the reaction Mo(PhEt)2* → Mo(PhEt)* + PhEt* on Mo(110), PhEt: ethylbenzene
functional: optB88-vdW//rev-vdW-DF2
remark: the same calculation in rev-vdW-DF2 missed its lab check; the path may rise further; only an estimate, as no saddle converged
activation barrier from the adsorbed reactant: 1.09 eV
energy of the transition state relative to the gas-phase reactant: -1.01 eV

loss of one F atom from adsorbed RuOF to the Ru(0001) surface, leaving RuO* and F*, at an oxygen precoverage of 7.9 atoms per nm², supercell area of 1.02 nm²
functional: RPBE//rev-vdW-DF2
remark: the barrier may be too high, as the path starts above the reactants' lowest state
activation barrier from the adsorbed reactant: 1.17 eV
reverse activation barrier from the separately adsorbed products: 0.32 eV
energy of the transition state less that on the clean surface, both relative to the gas: 1.44 eV

PFO(ads) → PF(ads) + O(ads) on the Rh(111) surface
functional: optB88-vdW//rev-vdW-DF2
remark: the same calculation in rev-vdW-DF2 missed its lab check
activation barrier from the adsorbed reactant: 1.35 eV

SiF4(ads) → SiF3(ads) + F(ads) on the Ir(111) surface
functional: r²SCAN+rVV10//rev-vdW-DF2
remark: the same calculation in rev-vdW-DF2 missed its lab check
activation barrier from the adsorbed reactant: 0.89 eV
energy of the transition state relative to the gas-phase reactant: 0.55 eV

Sc(C2H4)Cl2(ads) → ScCl2(ads) + C2H4(ads) on mixed-terminated (Al/Sc) Al3Sc(111)
functional: rev-vdW-DF2
remark: this method missed its lab check
activation barrier from the adsorbed reactant: 0.40 eV

dissociation of Al(CH3CH(CH2)CH3)F* into AlF* and CH3CH(CH2)CH3* on Al/Ni-terminated NiAl(110)
functional: r²SCAN+rVV10//rev-vdW-DF2
remark: the same calculation in rev-vdW-DF2 missed its lab check
activation barrier from the adsorbed reactant: 0.79 eV

the reaction SiH2* → SiH* + H* on Mo/Si-terminated tetragonal MoSi2(110)
functional: r²SCAN+rVV10//rev-vdW-DF2
remark: the same calculation in rev-vdW-DF2 missed its lab check; only an estimate, as no saddle converged; the top lies below the separated reactants or products
activation barrier from the adsorbed reactant: 0.11 eV

the reaction Si2Cl6* → 2 SiCl3* on Ni/Si-terminated NiSi(111) precovered with 2.6 Si per nm², 1.16 nm² cell
functional: r²SCAN+rVV10//rev-vdW-DF2
remark: the same calculation in rev-vdW-DF2 missed its lab check on clean surfaces' barriers; only an estimate, as no saddle converged
activation barrier from the adsorbed reactant: 1.37 eV
energy of the transition state relative to the gas-phase reactant: 0.82 eV